First-principles data

Task: estimate the ωB97X-D3(BJ) result for the reactant complex of the gas-phase protolysis Ni(Me-amd)2 + HCOOH → Ni(Me-amd)(HCOO) + HMe-amd (singlet; HMe-amd: N,N'-dimethylacetamidine, Me-amd: N,N'-dimethylacetamidinate).
Answer: Ni-N distance (bond that the reaction breaks) 1.93 Å, Ni-N Mayer bond order (bond that the reaction breaks) 1.07, H-O distance (bond that the reaction breaks) 1.02 Å, H-O Mayer bond order (bond that the reaction breaks) 0.89, Ni-O distance (bond that the reaction forms) 3.00 Å and Ni-O Mayer bond order (bond that the reaction forms) 0.00